Simulation summary

With r²SCAN, we obtain for Au4Ga3Sn (#25) a mean Bader charge (Au) of -0.69 e, a mean Bader charge (Ga) of 0.65 e and a mean Bader charge (Sn) of 0.82 e.

With r2SCAN+rVV10, we obtain for CaCl9Rb3Sr2 (#164) a mean Bader charge (Rb) of 0.91 e, a mean Bader charge (Sr) of 1.60 e, a mean Bader charge (Ca) of 1.58 e and a mean Bader charge (Cl) of -0.84 e.

Calculations on hexagonal K3Sb with r2SCAN+rVV10 yield a mean Bader charge (K) of 0.70 e and a mean Bader charge (Sb) of -2.11 e.

Calculations on Ba3BiO9Zr2 (#164) with r²SCAN yield a mean Bader charge (Ba) of 1.59 e, a mean Bader charge (Bi) of 2.20 e, a mean Bader charge (Zr) of 2.64 e and a mean Bader charge (O) of -1.36 e.

Calculations on TiSb2 (I4/mcm) with r²SCAN yield a mean Bader charge (Ti) of 1.13 e and a mean Bader charge (Sb) of -0.56 e.

Calculations on Ga9Pt2Tm3 (#71) with r²SCAN yield a mean Bader charge (Tm) of 1.59 e, a mean Bader charge (Pt) of -1.47 e and a mean Bader charge (Ga) of -0.20 e.

Calculations on Mo2O8Zr (#164) with r²SCAN yield a mean Bader charge (Zr) of 2.79 e, a mean Bader charge (Mo) of 2.77 e and a mean Bader charge (O) of -1.04 e.

Calculations on NpSi3 (Pm-3m) with r²SCAN yield a mean Bader charge (Np) of 1.00 e and a mean Bader charge (Si) of -0.33 e.

Calculations on Ca2LuBiO6 (P21/c) with r²SCAN yield a mean Bader charge (Ca) of 1.60 e, a mean Bader charge (Lu) of 2.20 e, a mean Bader charge (Bi) of 2.60 e and a mean Bader charge (O) of -1.33 e.

Calculations on CdO4U (#65) with r²SCAN yield a mean Bader charge (Cd) of 1.41 e, a mean Bader charge (U) of 3.00 e and a mean Bader charge (O) of -1.10 e.

With r2SCAN+rVV10, we obtain for Rb3LaAc2S6 (C2/m) a mean Bader charge (Rb) of 0.80 e, a mean Bader charge (La) of 1.94 e, a mean Bader charge (Ac) of 2.06 e and a mean Bader charge (S) of -1.41 e.

Calculations on ScGaGe (Cmcm) with r²SCAN yield a mean Bader charge (Sc) of 1.46 e, a mean Bader charge (Ga) of -0.36 e and a mean Bader charge (Ge) of -1.10 e.